Simulation summary

According to DFT (PBEsol), Heᵢ⁰ in KAgRuF₆ (potassium silver ruthenium fluoride) in P312, No. 149 (27-atom cell) has a net spin moment of the cell of 6 μB and a largest spin moment on one atom of 1.234 μB.
At the WC level, the (0001) surface of TiW3 in R-3m (3.7 Å film) (remark: doubtful: it includes the strain energy of another functional's geometry) shows a surface energy of 3.46 J/m2.
At the HISS level, the (100) surface of Cd₄SnSe₅ (cadmium tin selenide) in I4/mmm, No. 139 (8.1 Å film) (remark: doubtful: this k-mesh is coarse for a metal) shows an electron affinity of 3.91 eV.
According to r2SCAN meta-GGA, Va_Mo⁰ in Mo-Cr compound MoCr₄ in I4/m, No. 87 (25-atom cell) has a mean outward shift of the defect site's first shell of neighbours of -0.026 Å and a largest shift of a host atom of 0.060 Å.
According to HSE06 hybrid DFT, Sn_P in CaAuP (calcium gold phosphide) in P6₃/mmc, No. 194 (1 in 8) (remark: doubtful: it includes the strain energy of another functional's geometry) has a substitution energy of 0.97 eV.
At the HSE06 hybrid DFT level, a neutral Li interstitial in Ba3TiFe2O9 in P-3m1 (30-atom cell, from the pure elements) (remark: doubtful: it includes the strain energy of another functional's geometry) shows a formation energy of -1.84 eV.
At the r2SCAN meta-GGA level, a neutral Ge-on-Sn antisite in Sn2GeSi in I-42d (32-atom cell) shows a mean outward shift of the defect site's first shell of neighbours of -0.132 Å and a largest shift of a host atom of 0.137 Å.
At the HSE06 hybrid DFT level, the (110) surface of Ir-Cu-Al compound Ir₅CuAl₄ in P4/mmm, No. 123 (4.2 Å film) (remark: doubtful: it includes the strain energy of another functional's geometry) shows a surface energy of 2.50 J/m2.
At the DFT-LDA level, a neutral Na vacancy (site 2 of 2) in RbK3Na2As2 in P3m1 (32-atom cell, from the pure elements) (remark: doubtful: it includes the strain energy of another functional's geometry) shows a formation energy of 1.38 eV.
At the HISS level, the (101) surface of NbIr in P4/mmm (9.1 Å film) (remark: doubtful: the cells may differ in a second way, such as a distortion that only some of them made, so their differences needn't come from the stated change) shows a work function of 4.66 eV.
According to r²SCAN+D3(BJ), Cs₂S₃TeY₂(11-20) surface in P3m1, No. 156 (10.3 Å film) has an ionization energy of 3.72 eV.
According to DFT (PBEsol), Tl₂ZrSe₃ (thallium zirconium selenide) in P2₁/m, No. 11 has an elastic Debye temperature of 173.9 K.